W/o-HfO$_2$/W stack in short circuit ((001)-oriented Pca2_1 film, (110)-oriented metal), 8 cation planes thick, bcc W strained to fit the film, abrupt single-domain model, polarization counted from cubic fluorite, with 1/2 O added and 1/2 H added for each outermost cation at its top interface, polarized away from the top interface by RPBE on r2SCAN+rVV10 geometries (remark: not checked against measurements) => Φ$_n$(top interface) − Φ$_n$(stoichiometric top interface) 0.15 eV